Calculations on ErCoGa (Pnma) with r²SCAN (remark: 4f moments left out) yield a net magnetic moment μ of 0.00 μB per atom. With r2SCAN+U, we obtain for Li$_2$CoFeO$_4$ (P2/m, #10) a B$_0$ of 137 GPa.